Compound, Space group, System, Method, Net moment [μB/atom], observed
Ni3MgO4, "R-3m, #166", at p = 3 GPa, GGA-PBE, 0.00, -
bcc iron, -, -, RPBE, 2.25, saturation moment per atom = 2.22 μB (ground state)